Computed values

Task: estimate the HISS result for a H–N defect pair (H_i–N_i) in m-hafnia (overall spin moment 0 μB when the defect charge is +2, 1 μB when it is +1, metastable arrangement when it is +2) (remark: one charge is never the lowest (negative U)).
Answer: configuration coordinate displacement ΔQ for the +2/+1 transition 7.09 amu^½ Å and largest atomic displacement between the +2 and +1 charge states 1.36 Å